First-principles data

compound  functional  C–C distance at the transition state (breaking bond) [angstrom]  modulus of the imaginary harmonic frequency of the transition structure on a rigid slab [cm⁻¹]  net QTAIM charge on the adsorbate in the transition state [e]  zero-point vibrational energy correction to the forward reaction barrier [eV]
CH3C(C)CCH2* → CH3CC* + CH2C* on Ru(0001)  rev-vdW-DF2  1.98  427  -0.91  -0.07